When CoNi5 [P-6m2] is calculated with r2SCAN, the density ρ is 9.23 g/cm^3, the energy relative to competing phases is 34 meV atom⁻¹, the cohesive energy Ec is 4.64 eV/atom and the D(EF) is 1.21 per eV per atom.